Simulation summary

formula; system; method; remark; result
freestanding ZrO2 membrane with (010) faces and 2 cation layers, derived from the polar oIII polymorph (Pca2_1); polarization along c, H2O adsorbed on both sides, 2 per side per 27 Å² surface cell; r²SCAN on r²SCAN+rVV10 geometries; "the same calculation in r2SCAN+rVV10 missed its lab check; rough, as the bare film leaves this phase"; adsorption energy per H2O relative to the bare film (negative if favorable) -1.205 eV
vacuum-separated HfO2 (100) slab containing 8 cation planes and constructed from the tetragonal structure (space group P42/nmc); 2 O removed from each face of the 37 Å² slab cell with 2 F added for each one, indexed using cell edges of 3.6, 3.6 and 5.2 Å; PBEsol on r²SCAN+rVV10 geometries; "not checked against measurements; it may have no barrier to the lower form; rough, as the bare film leaves this phase; only metastable"; E(products) − E(reactants) per O replaced by 2 F when the clean slab reacts with HF and liberates H2O -1.831 eV
vacuum-separated Hf0.5Zr0.5O2 (112) slab containing 8 cation planes and constructed from the tetragonal structure (space group P42/nmc); indexed with a = 3.6 Å, b = 3.6 Å, c = 5.2 Å, alternating Hf/Zr layers, coverage of 2 H2O per 37 Å² surface cell on each side; r²SCAN+rVV10; "this method missed its lab check; it may have no barrier to the lower form; rough, as the bare film leaves this phase; only metastable"; adsorption energy per H2O relative to the bare film (negative if favorable) -1.637 eV